[hybrid DFT (HSE06)] BaSn2P2 [R-3m, #166]: theoretical E_gap = 0.17 eV
[r2SCAN+rVV10] LaTiSiO4N [Cc, #9]: theoretical E_gap = 3.39 eV
[DFT (r2SCAN)] Ca2PtZn2P3 [P63/mmc, #194]: theoretical E_gap = 0.00 eV
[hybrid DFT (HSE06)] Pb2SnC6N3H24I7Br2 [P1, #1]: theoretical E_gap = 2.16 eV
[DFT (r2SCAN)] HfGeO4 [Cmmm]: theoretical E_gap = 2.26 eV
[hybrid DFT (HSE06)] Y2Bi12O14(TeO3)4Te2S [Fmm2, #42]: theoretical E_gap = 1.31 eV
[r2SCAN+rVV10] PtCr2Se6 [P-31m]: theoretical E_gap = 0.00 eV
[DFT (r2SCAN)] PtCu5Zn3 [Imm2, #44]: theoretical E_gap = 0.00 eV